{"compound": "HfSiO4", "space_group": "I41/amd", "system": "interstitial Ag, in the lowest form on its migration path", "method": "DFT (PBEsol)", "remark": "a rival form or path lies close; the supercell may bias an open shell's anisotropy; not checked against measurements", "lowest eigenvalue of the elastic dipole tensor in charge state 0 (positive for lattice expansion) [eV]": 12.6, "intermediate eigenvalue of the elastic dipole tensor in charge state 0 (positive for lattice expansion) [eV]": 17.1, "highest principal component of the elastic dipole tensor, P_max (charge state 0, positive for expansion of the host) [eV]": 23.2}
{"compound": "theta-aluminum oxide", "system": "Sc dopant on an Al site neighboring an Al vacancy, most stable configuration on the diffusion path", "method": "HSE06 hybrid DFT", "remark": "a rival form or path lies close; not checked against measurements", "P_min (q = -3, E_F at VBM), lowest principal value of the elastic dipole tensor P_ij (P > 0 for expansion) [eV]": -8.8, "elastic dipole tensor, middle principal component, q = -3, E_F at VBM, positive if the defect expands the lattice [eV]": 10.7, "largest elastic dipole eigenvalue at charge -3, Fermi energy at the valence-band maximum (positive if the lattice expands) [eV]": 19.5}
{"compound": "4H-SiC", "space_group": "P63mc", "system": "Ga on Si's site next to O on C's site, in its lowest form at each charge", "method": "r2SCAN meta-GGA", "remark": "not checked against measurements", "P_min (q = -1, E_F at VBM), lowest principal value of the elastic dipole tensor P_ij (P > 0 for expansion) [eV]": -1.9, "elastic dipole tensor, middle principal component, q = -1, E_F at VBM, positive if the defect expands the lattice [eV]": 9.1, "largest elastic dipole eigenvalue at charge -1, Fermi energy at the valence-band maximum (positive if the lattice expands) [eV]": 21.3}
{"compound": "zinc oxide", "system": "Al dopant on a Zn site neighboring a N dopant on an O site, lowest-energy structure taken separately for each charge", "method": "DD-r²SCAN", "remark": "not checked against measurements", "lowest eigenvalue of the elastic dipole tensor in charge state 0 (positive for lattice expansion) [eV]": -3.4, "intermediate eigenvalue of the elastic dipole tensor in charge state 0 (positive for lattice expansion) [eV]": -3.2, "highest principal component of the elastic dipole tensor, P_max (charge state 0, positive for expansion of the host) [eV]": -3.0}
{"compound": "monoclinic hafnia", "space_group": "#14", "system": "Nb dopant on a Hf site neighboring a Si dopant on a Hf site, lowest-energy structure taken separately for each charge", "method": "HSE06 hybrid DFT", "remark": "the supercell may bias an open shell's anisotropy; not checked against measurements", "P_min (q = -1, E_F at VBM), lowest principal value of the elastic dipole tensor P_ij (P > 0 for expansion) [eV]": -20.2, "elastic dipole tensor, middle principal component, q = -1, E_F at VBM, positive if the defect expands the lattice [eV]": -6.4, "largest elastic dipole eigenvalue at charge -1, Fermi energy at the valence-band maximum (positive if the lattice expands) [eV]": 1.6}
{"compound": "HfZrO4", "space_group": "Pc", "system": "F on O's site next to La on Hf's site, an ordered alloy, in its lowest form at each charge", "method": "DD-r²SCAN", "remark": "not checked against measurements", "lowest eigenvalue of the elastic dipole tensor in charge state 0 (positive for lattice expansion) [eV]": 16.3, "intermediate eigenvalue of the elastic dipole tensor in charge state 0 (positive for lattice expansion) [eV]": 20.2, "highest principal component of the elastic dipole tensor, P_max (charge state 0, positive for expansion of the host) [eV]": 22.1}
{"compound": "zinc-blende GaP", "space_group": "F-43m", "system": "Ru on Ga's site, in its lowest form at each charge", "method": "r2SCAN meta-GGA", "remark": "not checked against measurements", "lowest eigenvalue of the elastic dipole tensor in charge state 0 (positive for lattice expansion) [eV]": -4.6, "intermediate eigenvalue of the elastic dipole tensor in charge state 0 (positive for lattice expansion) [eV]": -4.2, "highest principal component of the elastic dipole tensor, P_max (charge state 0, positive for expansion of the host) [eV]": 2.0}
{"compound": "β-Ga2O3", "space_group": "C2/m", "system": "S on O's site next to Zn on Ga's site, in its lowest form at each charge", "method": "r2SCAN meta-GGA", "remark": "not checked against measurements", "P_min (q = +3, E_F at VBM), lowest principal value of the elastic dipole tensor P_ij (P > 0 for expansion) [eV]": 11.0, "elastic dipole tensor, middle principal component, q = +3, E_F at VBM, positive if the defect expands the lattice [eV]": 20.9, "largest elastic dipole eigenvalue at charge +3, Fermi energy at the valence-band maximum (positive if the lattice expands) [eV]": 37.6}
{"compound": "monoclinic ZrO2", "space_group": "P21/c", "system": "interstitial S, in the lowest form on its migration path", "method": "HSE06 hybrid DFT", "remark": "a rival form or path lies close; not checked against measurements", "P_min (q = +2, E_F at VBM), lowest principal value of the elastic dipole tensor P_ij (P > 0 for expansion) [eV]": 10.5, "elastic dipole tensor, middle principal component, q = +2, E_F at VBM, positive if the defect expands the lattice [eV]": 12.3, "largest elastic dipole eigenvalue at charge +2, Fermi energy at the valence-band maximum (positive if the lattice expands) [eV]": 19.6}
{"compound": "zircon (ZrSiO₄)", "system": "Al dopant on a Si site neighboring interstitial H, lowest-energy structure taken separately for each charge", "method": "DD-r²SCAN", "remark": "not checked against measurements", "lowest eigenvalue of the elastic dipole tensor in charge state 0 (positive for lattice expansion) [eV]": 4.0, "intermediate eigenvalue of the elastic dipole tensor in charge state 0 (positive for lattice expansion) [eV]": 9.6, "highest principal component of the elastic dipole tensor, P_max (charge state 0, positive for expansion of the host) [eV]": 13.0}
{"compound": "cubic Sc2O3", "space_group": "Ia-3", "system": "Mg on Sc's site next to a vacancy of Sc, in its lowest form at each charge", "method": "r2SCAN meta-GGA", "remark": "the spin is unsure; not checked against measurements", "lowest eigenvalue of the elastic dipole tensor in charge state 0 (positive for lattice expansion) [eV]": -5.9, "intermediate eigenvalue of the elastic dipole tensor in charge state 0 (positive for lattice expansion) [eV]": 3.9, "highest principal component of the elastic dipole tensor, P_max (charge state 0, positive for expansion of the host) [eV]": 6.8}
{"compound": "bixbyite In2O3", "space_group": "Ia-3", "system": "Hf on In's site next to N on O's site, in its lowest form at each charge", "method": "HSE06 hybrid DFT", "remark": "not checked against measurements", "lowest eigenvalue of the elastic dipole tensor in charge state 0 (positive for lattice expansion) [eV]": -0.1, "intermediate eigenvalue of the elastic dipole tensor in charge state 0 (positive for lattice expansion) [eV]": 0.5, "highest principal component of the elastic dipole tensor, P_max (charge state 0, positive for expansion of the host) [eV]": 1.5}
{"compound": "α-quartz germania", "space_group": "#152", "system": "F dopant on an O site neighboring a F dopant on an O site, lowest-energy structure taken separately for each charge", "method": "HSE06 hybrid DFT", "remark": "the pair may not be bound; not checked against measurements", "P_min (q = +2, E_F at VBM), lowest principal value of the elastic dipole tensor P_ij (P > 0 for expansion) [eV]": -2.8, "elastic dipole tensor, middle principal component, q = +2, E_F at VBM, positive if the defect expands the lattice [eV]": -0.3, "largest elastic dipole eigenvalue at charge +2, Fermi energy at the valence-band maximum (positive if the lattice expands) [eV]": 1.9}
{"compound": "gallium nitride", "system": "Li dopant on a Ga site neighboring a S dopant on a N site, lowest-energy structure taken separately for each charge", "method": "HSEsol", "remark": "not checked against measurements", "lowest eigenvalue of the elastic dipole tensor in charge state 0 (positive for lattice expansion) [eV]": 11.6, "intermediate eigenvalue of the elastic dipole tensor in charge state 0 (positive for lattice expansion) [eV]": 15.7, "highest principal component of the elastic dipole tensor, P_max (charge state 0, positive for expansion of the host) [eV]": 16.9}
{"compound": "CaF2", "space_group": "Fm-3m", "system": "O on F's site next to O on F's site, in its lowest form at each charge", "method": "HSE06 hybrid DFT", "remark": "not checked against measurements", "lowest eigenvalue of the elastic dipole tensor in charge state 0 (positive for lattice expansion) [eV]": -4.4, "intermediate eigenvalue of the elastic dipole tensor in charge state 0 (positive for lattice expansion) [eV]": 2.9, "highest principal component of the elastic dipole tensor, P_max (charge state 0, positive for expansion of the host) [eV]": 7.3}
{"compound": "aluminum nitride", "system": "Ti dopant on an Al site neighboring a Zr dopant on an Al site, lowest-energy structure taken separately for each charge", "method": "HSE06 hybrid DFT", "remark": "the spin is unsure; not checked against measurements", "P_min (q = -1, E_F at VBM), lowest principal value of the elastic dipole tensor P_ij (P > 0 for expansion) [eV]": 1.7, "elastic dipole tensor, middle principal component, q = -1, E_F at VBM, positive if the defect expands the lattice [eV]": 27.4, "largest elastic dipole eigenvalue at charge -1, Fermi energy at the valence-band maximum (positive if the lattice expands) [eV]": 29.7}
{"compound": "sinoite (disilicon dinitride oxide)", "system": "B dopant on a Si site neighboring a P dopant on a Si site, lowest-energy structure taken separately for each charge", "method": "HSE06 hybrid DFT", "remark": "the pair may not be bound; not checked against measurements", "P_min (q = -2, E_F at VBM), lowest principal value of the elastic dipole tensor P_ij (P > 0 for expansion) [eV]": -8.7, "elastic dipole tensor, middle principal component, q = -2, E_F at VBM, positive if the defect expands the lattice [eV]": 0.5, "largest elastic dipole eigenvalue at charge -2, Fermi energy at the valence-band maximum (positive if the lattice expands) [eV]": 7.4}
{"compound": "α-quartz silica", "space_group": "#154", "system": "C dopant on an O site neighboring a C dopant on an O site, lowest-energy structure taken separately for each charge", "method": "DD-r²SCAN", "remark": "the supercell may bias an open shell's anisotropy; depends on the cell's size; not checked against measurements", "P_min (q = -1, E_F at VBM), lowest principal value of the elastic dipole tensor P_ij (P > 0 for expansion) [eV]": -8.6, "elastic dipole tensor, middle principal component, q = -1, E_F at VBM, positive if the defect expands the lattice [eV]": 0.6, "largest elastic dipole eigenvalue at charge -1, Fermi energy at the valence-band maximum (positive if the lattice expands) [eV]": 3.9}
{"compound": "cubic boron nitride", "system": "C dopant on a B site neighboring a Mg dopant on a B site, lowest-energy structure taken separately for each charge", "method": "DD-r²SCAN", "remark": "not checked against measurements", "lowest eigenvalue of the elastic dipole tensor in charge state 0 (positive for lattice expansion) [eV]": 19.5, "intermediate eigenvalue of the elastic dipole tensor in charge state 0 (positive for lattice expansion) [eV]": 20.8, "highest principal component of the elastic dipole tensor, P_max (charge state 0, positive for expansion of the host) [eV]": 24.5}
{"compound": "hexagonal lanthana", "space_group": "#164", "system": "interstitial B, most stable configuration on the diffusion path", "method": "r2SCAN meta-GGA", "remark": "a rival form or path lies close; the supercell may bias an open shell's anisotropy; not checked against measurements", "P_min (q = -1, E_F at VBM), lowest principal value of the elastic dipole tensor P_ij (P > 0 for expansion) [eV]": 16.0, "elastic dipole tensor, middle principal component, q = -1, E_F at VBM, positive if the defect expands the lattice [eV]": 17.8, "largest elastic dipole eigenvalue at charge -1, Fermi energy at the valence-band maximum (positive if the lattice expands) [eV]": 20.2}
{"compound": "gold", "system": "Mg at a substitutional site neighboring a single vacancy, most stable configuration on the diffusion path", "method": "RPBE", "remark": "a rival form or path lies close; the same calculation in PBEsol missed its lab check", "lowest eigenvalue of the elastic dipole tensor (positive for lattice expansion) [eV]": -6.3, "middle principal value of the elastic dipole tensor P_ij (positive = expands the crystal) [eV]": -6.2, "maximum eigenvalue of the elastic dipole tensor P_ij (positive = expansive) [eV]": -6.2}
{"compound": "C", "space_group": "Fd-3m", "system": "Be on C's site next to N on C's site, in its lowest form at each charge", "method": "r2SCAN meta-GGA", "lowest eigenvalue of the elastic dipole tensor in charge state 0 (positive for lattice expansion) [eV]": 3.8, "intermediate eigenvalue of the elastic dipole tensor in charge state 0 (positive for lattice expansion) [eV]": 11.4, "highest principal component of the elastic dipole tensor, P_max (charge state 0, positive for expansion of the host) [eV]": 12.6}
{"compound": "silicon", "system": "Au at a substitutional site neighboring interstitial Fe, lowest-energy structure taken separately for each charge", "method": "HSE06 hybrid DFT", "remark": "the spin is unsure", "P_min (q = -1, E_F at VBM), lowest principal value of the elastic dipole tensor P_ij (P > 0 for expansion) [eV]": 3.4, "elastic dipole tensor, middle principal component, q = -1, E_F at VBM, positive if the defect expands the lattice [eV]": 5.7, "largest elastic dipole eigenvalue at charge -1, Fermi energy at the valence-band maximum (positive if the lattice expands) [eV]": 8.0}
{"compound": "aluminum arsenide", "system": "Ga dopant on an Al site neighboring an Al vacancy, most stable configuration on the diffusion path", "method": "DFT (PBEsol)", "remark": "a rival form or path lies close; not checked against measurements", "P_min (q = -3, E_F at VBM), lowest principal value of the elastic dipole tensor P_ij (P > 0 for expansion) [eV]": -6.9, "elastic dipole tensor, middle principal component, q = -3, E_F at VBM, positive if the defect expands the lattice [eV]": -6.6, "largest elastic dipole eigenvalue at charge -3, Fermi energy at the valence-band maximum (positive if the lattice expands) [eV]": -6.5}
{"compound": "MgO", "space_group": "Fm-3m", "system": "B on Mg's site next to Ga on Mg's site, in its lowest form at each charge", "method": "HSE06 hybrid DFT", "remark": "not checked against measurements", "lowest eigenvalue of the elastic dipole tensor in charge state 0 (positive for lattice expansion) [eV]": 3.5, "intermediate eigenvalue of the elastic dipole tensor in charge state 0 (positive for lattice expansion) [eV]": 18.1, "highest principal component of the elastic dipole tensor, P_max (charge state 0, positive for expansion of the host) [eV]": 22.4}
{"compound": "zinc-blende ZnS", "space_group": "F-43m", "system": "Cd on Zn's site next to a vacancy of Zn, in the lowest form on its migration path", "method": "DFT (PBEsol)", "remark": "a rival form or path lies close; not checked against measurements", "P_min (q = -2, E_F at VBM), lowest principal value of the elastic dipole tensor P_ij (P > 0 for expansion) [eV]": -1.7, "elastic dipole tensor, middle principal component, q = -2, E_F at VBM, positive if the defect expands the lattice [eV]": -1.1, "largest elastic dipole eigenvalue at charge -2, Fermi energy at the valence-band maximum (positive if the lattice expands) [eV]": -0.5}
{"compound": "gallium arsenide", "system": "Ir dopant on a Ga site, lowest-energy structure taken separately for each charge", "method": "r2SCAN meta-GGA", "remark": "the spin is unsure", "lowest eigenvalue of the elastic dipole tensor in charge state 0 (positive for lattice expansion) [eV]": -4.4, "intermediate eigenvalue of the elastic dipole tensor in charge state 0 (positive for lattice expansion) [eV]": 0.9, "highest principal component of the elastic dipole tensor, P_max (charge state 0, positive for expansion of the host) [eV]": 0.9}
{"compound": "rutile SnO2", "space_group": "P42/mnm", "system": "Ga on Sn's site next to Sb on Sn's site, in its lowest form at each charge", "method": "r2SCAN meta-GGA", "remark": "not checked against measurements", "lowest eigenvalue of the elastic dipole tensor in charge state 0 (positive for lattice expansion) [eV]": -12.7, "intermediate eigenvalue of the elastic dipole tensor in charge state 0 (positive for lattice expansion) [eV]": -10.6, "highest principal component of the elastic dipole tensor, P_max (charge state 0, positive for expansion of the host) [eV]": -7.0}